{"compound": "clean Mo(110) surface", "system": "surface Mo atom (bonded to 10 Mo, and to C of the adsorbate; 0.1 Å above the adsorbate-free surface's top heavy atom; one of 2 alike) beside reacted tricarbonyl(2,3-dimethylbutadiene)ruthenium (split into C8H10O2Ru (on Mo) and CO (on Mo)), surface coverage 0.89 nm⁻²", "method": "r²SCAN on r²SCAN+rVV10 geometries", "remark": "other products may be lower", "ground-state Bader charge of Mo [e]": 0.27, "Bader charge on Mo in the core-hole state, including the charge of the hole [e]": -0.20}